{"compound": "lone Cr ad-atom on Ni(100)", "method": "transition-state theory on r2SCAN+rVV10 with RPBE's prefactor", "remark": "this method missed its lab check on barriers", "rate per path of hopping in the easiest direction (25 °C) [s⁻¹]": 470000, "rate per path of hopping in the easiest direction (100 °C) [s⁻¹]": 1.1e+07, "rate per path of hopping in the easiest direction (250 °C) [s⁻¹]": 4e+08, "rate per path of hopping in the easiest direction (400 °C) [s⁻¹]": 2.9e+09}
{"compound": "lone Ga ad-atom on Ru(10-10)", "method": "transition-state theory on RPBE with PBEsol's prefactor", "remark": "the same calculation in r2SCAN+rVV10 missed its lab check on barriers; the program warned about an electronic state; the slab's magnetism may be an artefact", "rate per path of hopping in the easiest direction (25 °C) [s⁻¹]": 3.3e+07, "rate per path of hopping in the easiest direction (100 °C) [s⁻¹]": 4.1e+08, "rate per path of hopping in the easiest direction (250 °C) [s⁻¹]": 7.1e+09, "rate per path of hopping in the easiest direction (400 °C) [s⁻¹]": 3.4e+10}
{"compound": "Mn/Pt(111) (single adatom, 3% biaxial compression)", "method": "transition-state theory on RPBE with r2SCAN+rVV10's prefactor", "remark": "not checked against measurements; only a scale, as the barrier is under 3 kT", "rate per path of hopping in the easiest direction (250 °C) [s⁻¹]": 1.6e+11, "rate per path of hopping in the easiest direction (400 °C) [s⁻¹]": 3e+11}
{"compound": "a single Ge adatom on bare α-Al2O3(0001)", "method": "transition-state theory on HSE06//r2SCAN+rVV10 with r2SCAN+rVV10's prefactor", "remark": "the same calculation in r2SCAN+rVV10 missed its lab check on barriers", "rate per path of hopping in the easiest direction (25 °C) [s⁻¹]": 720000, "rate per path of hopping in the easiest direction (100 °C) [s⁻¹]": 1.4e+07, "rate per path of hopping in the easiest direction (250 °C) [s⁻¹]": 4.3e+08, "rate per path of hopping in the easiest direction (400 °C) [s⁻¹]": 2.9e+09}
{"compound": "single Mo adatom on the Cu(111) surface alloy with 25 at.% Cr in the outermost layer", "method": "transition-state theory on r2SCAN+rVV10 with PBEsol's prefactor", "remark": "not checked against measurements; functionals disagree on its spin; the added element's arrangement is assumed", "rate per path of hopping in the easiest direction (25 °C) [s⁻¹]": 6.9e+09, "rate per path of hopping in the easiest direction (100 °C) [s⁻¹]": 2.2e+10, "rate per path of hopping in the easiest direction (250 °C) [s⁻¹]": 8.2e+10}
{"compound": "a single S adatom on Al(111)", "method": "transition-state theory on r2SCAN+rVV10", "remark": "this method missed its lab check on barriers", "rate per path of hopping in the easiest direction (25 °C) [s⁻¹]": 8600, "rate per path of hopping in the easiest direction (100 °C) [s⁻¹]": 500000, "rate per path of hopping in the easiest direction (250 °C) [s⁻¹]": 5.1e+07, "rate per path of hopping in the easiest direction (400 °C) [s⁻¹]": 6.6e+08}
{"compound": "lone Nb ad-atom on W(110)", "method": "transition-state theory on PBEsol with r2SCAN+rVV10's prefactor", "remark": "the same calculation in r2SCAN+rVV10 missed its lab check on barriers", "rate per path of hopping in the easiest direction (25 °C) [s⁻¹]": 21, "rate per path of hopping in the easiest direction (100 °C) [s⁻¹]": 3200, "rate per path of hopping in the easiest direction (250 °C) [s⁻¹]": 1e+06, "rate per path of hopping in the easiest direction (400 °C) [s⁻¹]": 2.5e+07}
{"compound": "a single Ru adatom on monolayer 1T-PtSe2", "method": "transition-state theory on rev-vdW-DF2", "remark": "the same calculation in r2SCAN+rVV10 missed its lab check on barriers; the prefactor is assumed, and may be tenfold off", "rate per path of hopping in the easiest direction (25 °C) [s⁻¹]": 0.0046, "rate per path of hopping in the easiest direction (100 °C) [s⁻¹]": 6.4, "rate per path of hopping in the easiest direction (250 °C) [s⁻¹]": 26000, "rate per path of hopping in the easiest direction (400 °C) [s⁻¹]": 2.8e+06}
{"compound": "lone S ad-atom on Au(111)", "method": "transition-state theory on r2SCAN+rVV10", "remark": "this method missed its lab check on barriers", "rate per path of hopping in the easiest direction (25 °C) [s⁻¹]": 58000, "rate per path of hopping in the easiest direction (100 °C) [s⁻¹]": 2.3e+06, "rate per path of hopping in the easiest direction (250 °C) [s⁻¹]": 1.6e+08, "rate per path of hopping in the easiest direction (400 °C) [s⁻¹]": 1.6e+09}
{"compound": "single Sn atom adsorbed on monolayer 1T-PtS2", "method": "transition-state theory on rev-vdW-DF2 with r2SCAN+rVV10's prefactor", "remark": "the same calculation in r2SCAN+rVV10 missed its lab check on barriers; only a scale, as the barrier is under 3 kT", "rate per path of hopping in the easiest direction (100 °C) [s⁻¹]": 2.3e+11, "rate per path of hopping in the easiest direction (250 °C) [s⁻¹]": 4.8e+11, "rate per path of hopping in the easiest direction (400 °C) [s⁻¹]": 7.2e+11}
{"compound": "single W adatom on the Mo(110) surface alloy with 25 at.% Cr in the outermost layer", "method": "transition-state theory on RPBE with PBEsol's prefactor", "remark": "not checked against measurements; the added element's arrangement is assumed", "rate per path of hopping in the easiest direction (25 °C) [s⁻¹]": 3.4e-07, "rate per path of hopping in the easiest direction (100 °C) [s⁻¹]": 0.0020, "rate per path of hopping in the easiest direction (250 °C) [s⁻¹]": 38, "rate per path of hopping in the easiest direction (400 °C) [s⁻¹]": 8900}